Computed values

r2SCAN run on a-In-Ga-O (cation ratio In:Ga = 1:5), O atom (bonded to 3 Ga; 3.04 Å from the defect) at an O vacancy holding one H (charge +1; as H on metal; the missing O was bonded to 3 Ga; nearest metals Ga at 1.9 Å, Ga at 2.1 Å, Ga at 2.4 Å, Ga at 3.4 Å and Ga at 3.6 Å) (remark: such values missed their lab check; a learned potential made the glass; includes a lasting rearrangement of the glass) finished: quadrupole coupling C_Q of ¹⁷O = 6.96 MHz, field-gradient asymmetry η = 0.10
RPBE on rescaled rev-vdW-DF2 geometries run on Nb in place of one Rh atom 0.2 Å below the Al/Rh-terminated RhAl(110) surface (remark: the same calculation in rev-vdW-DF2 missed its lab check on pure metals) finished: substitution energy (Nb taken from solid Nb, Rh returned to solid Rh) = 2.44 eV, segregation energy (from the like site 4.3 Å deep, negative if this site is favored) = -0.65 eV
HSE06-D3(BJ)//r²SCAN+rVV10 run on HfF4(100), reaction Hf(tfac)3* + F* → Hf vacancy + HfF(tfac)3(g) (tfac = trifluoroacetylacetonate) at a top Hf atom (originally bonded to 6 F), 1.52 nm² cell (remark: not checked against measurements; a state may be metastable; crowded by its periodic images) finished: desorption energy of the etch product = 3.61 eV
r²SCAN+rVV10 run on HfO₂:(La,V) in the polar Pca2₁ phase, on 9.38% and 9.38% of cation sites respectively, σ = 0, Hf₂₆La₃V₃O₆₄ SQS (one configuration), homogeneous P reversal through Pbcm, O anions traversing the metal planes (remark: the polar phase is strongly distorted) finished: mean travel of the anions relative to the cations = 0.871 Å, effective charge of an anion over its travel = -2.06 e
HISS run on amorphous indium silicon oxide (In:Si = 14:1 in atomic ratio) with interstitial hydrogen (remark: a learned potential made the glass; not checked against measurements; some of its traps are shallow in r2SCAN, and may ionise in a larger cell) finished: standard deviation over samples of the transition level (+1/-1, between each charge's most stable site) = 0.16 eV
PBEsol on HSE06 geometries run on monoclinic ZrO₂ [P2₁/c], Ge replacing Zr paired with Si replacing Zr (Ge_{Zr}–Si_{Zr}), charge +1, spin 1/2, about C1 symmetry, nucleus: Ge with 5 O at 1.80 to 1.93 Å, part of the defect, 4.77 Å from the atom with the most spin (remark: the isotropic part lacks core polarization) finished: isotropic ⁷³Ge hyperfine coupling a = 0.12 MHz, axial ⁷³Ge hyperfine coupling b (A∥ = a + 2b) = -0.04 MHz
CCSD(T)//ωB97X-D3(BJ) run on the gas-phase dissociation BMe2(NC4H8) → BMe(NC4H8) + CH3, ligand: pyrrolidino (remark: not checked against measurements) finished: bond dissociation energy at 0 K = 4.39 eV
HSE06 run on wurtzite AlN [P63mc], Y on Al's site next to Zr on Al's site, charge 0, spin 1/2, about Cs symmetry finished: net spin on all the Al atoms = 0.13 electrons, net spin on all the N atoms = 0.24 electrons, net spin on all the Y atoms = 0.10 electrons, net spin on all the Zr atoms = 0.53 electrons